Calculated properties

With r2SCAN+rVV10, we obtain for the (101) surface of BaS3 (space group P-421m) (ending in S over Ba) an azimuthally averaged tensile surface stress of 0.5 N/m.
Calculations on a (20-1)-oriented surface of Sc3Te4 (space group C2/m, #12) (Te-terminated, with Sc beneath) with r2SCAN+rVV10 yield an azimuthally averaged tensile surface stress of 0.5 N/m.
With r2SCAN, we obtain for a (01-12)-oriented surface of Sc4IrCu2Al (space group R-3m, #166) (Cu-terminated, with Sc beneath) an azimuthally averaged tensile surface stress of 2.2 N/m.
Calculations on a (01-15)-oriented surface of Hf2ZrN2 (space group R-3m, #166) (Hf-terminated, with N beneath) with r2SCAN yield an azimuthally averaged tensile surface stress of 2.5 N/m.
Calculations on a (100)-oriented surface of BiPtTe (space group P213, #198) (BiTe-terminated, with 2 Pt beneath) with r2SCAN+rVV10 yield an azimuthally averaged tensile surface stress of 1.8 N/m.
With r2SCAN, we obtain for the (001) surface of YbCrO3 (space group Pnma) (ending in 2 O over O) an azimuthally averaged tensile surface stress of 1.6 N/m.
With r2SCAN, we obtain for the (010) surface of SrIn (space group Fdd2) (ending in Sr over Sr and 2 In) an azimuthally averaged tensile surface stress of 0.6 N/m.
Calculations on a (001)-oriented surface of Cu2ZrF8 (space group I222, #23) (Cu-terminated, with 2 F beneath) with r2SCAN yield an azimuthally averaged tensile surface stress of 0.0 N/m.
With r2SCAN, we obtain for a (100)-oriented surface of SrPdGe3 (space group I4mm, #107) (SrPdGe3-terminated, with SrPdGe3 beneath) an azimuthally averaged tensile surface stress of 1.4 N/m.
Calculations on a (111)-oriented surface of fluorite-type copper dialuminide (Al-terminated, with Cu beneath) with r2SCAN yield an azimuthally averaged tensile surface stress of 0.4 N/m.
Calculations on a (001)-oriented surface of Co5Al4Si (space group P4/mmm, #123) (terminated by a half layer of Si, with Co beneath) with r2SCAN yield an azimuthally averaged tensile surface stress of 2.0 N/m.
Calculations on a (001)-oriented surface of Y2MoO6 (space group P42/mnm, #136) (Y-terminated, with 2 O beneath) with r2SCAN yield an azimuthally averaged tensile surface stress of 2.6 N/m.
Calculations on the (110) surface of Hf3TaN (space group Pm-3m) (ending in half a plane of Hf over HfTaN) with r2SCAN yield an azimuthally averaged tensile surface stress of 1.7 N/m.
Calculations on the (010) surface of α-TiO (space group C2/m) (ending in TiO over TiO) with r2SCAN yield an azimuthally averaged tensile surface stress of 2.9 N/m.
With r2SCAN, we obtain for a (3-2-12)-oriented surface of Mn4Co3 (space group R-3, #148) (Mn4Co3-terminated, with Mn4Co3 beneath) an azimuthally averaged tensile surface stress of -0.8 N/m.
Calculations on a (0001)-oriented surface of NiAuIn2 (space group P-3m1, #164) (terminated by a half layer of Au, with In beneath) with r2SCAN yield an azimuthally averaged tensile surface stress of 0.1 N/m.
With r2SCAN+rVV10, we obtain for a (11-1)-oriented surface of Au2Sb3Xe2F19 (space group P-1, #2) (F-terminated, with F and F beneath) an azimuthally averaged tensile surface stress of 0.1 N/m.
With r2SCAN, we obtain for a (110)-oriented surface of YMg4Cu (space group Cmmm, #65) (terminated by a half layer of Mg, with Mg and Mg beneath) an azimuthally averaged tensile surface stress of 0.2 N/m.
With r2SCAN, we obtain for a (103)-oriented surface of YGe (space group I41/amd, #141) (Y-terminated, with Y and 2 Ge beneath) an azimuthally averaged tensile surface stress of 1.1 N/m.
With r2SCAN, we obtain for a (01-18)-oriented surface of Sc4Pd2AuZn (space group R-3m, #166) (Pd-terminated, with Sc4AuZn beneath) an azimuthally averaged tensile surface stress of 1.6 N/m.
With r2SCAN, we obtain for the (100) surface of Zr2TiAg (space group P4/mmm) (ending in half a plane of TiAg over 2 Zr) an azimuthally averaged tensile surface stress of 2.2 N/m.
Calculations on a (0001)-oriented surface of ZnNi4O8 (space group R-3m, #166) (terminated by a half layer of Zn, with 4 O beneath) with r2SCAN yield an azimuthally averaged tensile surface stress of -0.3 N/m.
With r2SCAN+rVV10, we obtain for a (100)-oriented surface of CuAu-type copper indium diselenide (terminated by a half layer of InSe, with CuSe beneath) an azimuthally averaged tensile surface stress of 0.7 N/m.
With r2SCAN+rVV10, we obtain for a (0001)-oriented surface of BaMg5Bi4 (space group P-3m1, #164) (terminated by a half layer of Mg, with Bi beneath) an azimuthally averaged tensile surface stress of -0.9 N/m.
Calculations on a (10-10)-oriented surface of LaYPt2Ga2 (space group P-3m1, #164) (terminated by a half layer of LaY, with PtGa beneath) with r2SCAN yield an azimuthally averaged tensile surface stress of 0.5 N/m.
Calculations on a (100)-oriented surface of C24H32CuN4O6 (space group P-1, #2) (terminated by H (out of CH3), with H (out of CH2), CH (out of CH2), H, CO, CH2 (out of CH3) and H beneath) with r2SCAN+rVV10 yield an azimuthally averaged tensile surface stress of -0.1 N/m.
With r2SCAN+rVV10, we obtain for a (100)-oriented surface of rock-salt yttrium monotelluride (space group Fm-3m, #225) (YTe-terminated, with YTe beneath) an azimuthally averaged tensile surface stress of 3.0 N/m.
With r2SCAN, we obtain for a (001)-oriented surface of vanadium dioxide(M1) (space group P21/c, #14) (terminated by 2 O, with V beneath) an azimuthally averaged tensile surface stress of -0.6 N/m.
Calculations on a (001)-oriented surface of C12H6KN4O2S (space group P21/m, #11) (H-terminated, with H and C beneath) with r2SCAN+rVV10 yield an azimuthally averaged tensile surface stress of 0.0 N/m.
Calculations on a (121)-oriented surface of Zr3Cu4Si4 (space group Immm, #71) (Cu-terminated, with Si beneath) with r2SCAN yield an azimuthally averaged tensile surface stress of 2.0 N/m.
Calculations on the (101) surface of Fe5SiB2 (space group I4/mcm) (ending in half a plane of Si over Fe) with r2SCAN yield an azimuthally averaged tensile surface stress of 2.3 N/m.
With r2SCAN, we obtain for a (001)-oriented surface of BaPr2MnS5 (space group I4/mcm, #140) (terminated by a half layer of BaMn, with 2 S beneath) (remark: 4f levels left out) an azimuthally averaged tensile surface stress of -0.6 N/m.